First-principles data

HSE06 run on 3C-SiC (F-43m), interstitial C, 3C polytype, charge 0, spin 1, about D2d symmetry, nucleus: C with 4 Si at 1.85 to 1.90 Å, 2.75 Å from the atom with the most spin, mean of 8 alike finished: A_iso(¹³C) = 11.6 MHz, axial component b of the carbon-13 hyperfine tensor (A∥ = a + 2b) = 1.65 MHz, spin density integrated over the atom's Voronoi cell = 0.030 electrons, atomic s spin population ρ_s (PAW sphere) = 0.004 electrons, atomic p spin population ρ_p (PAW sphere) = 0.013 electrons